Simulation summary

Hf₃Ru₂Ir (#123) by DFT (r2SCAN) -> shear modulus 85.9 GPa, Young's modulus 227 GPa, Poisson ratio 0.32, density 15.1 g/cm³, hydrostatic bulk modulus 212 GPa, universal anisotropy index 0.12